DFT results

Crystal, Functional, Remark, Reaction energy (each species adsorbed separately) [eV]
elementary step CCH2CH2CCCHCHC* + * → CCH2CH2C* + CCHCHC* on Ru(0001), optB88-vdW//rev-vdW-DF2, not checked against measurements, -0.41
Al(CH3)I* dissociation to Al(CH3)* + I* at the (111) surface of molybdenum, RPBE//rev-vdW-DF2, this method puts whole depositions too far uphill, -0.49